Simulation summary

formula	system	functional	d(Rh–NH3) [Å]	Rh–OH bond length [Å]	shortest rhodium–water bond length [Å]	greatest rhodium–oxygen bond length to an aqua ligand [Å]
[Rh(NH$_3$)(OH)(H$_2$O)$_4$]2+ cation in aqueous media	S = 0 state in an octahedral environment	B3LYP-D4/C-PCM with no outer waters	2.025	1.968	2.054	2.134